Ti_Ni substitutional defect at the (011) twin boundary of MnP-type NiSi, with 1.51 solute atoms per square nanometre
functional: DFT (r2SCAN)
remark: not checked against measurements
most-stable-site segregation energy, bulk NiSi same-site reference, negative when bound: -0.38 eV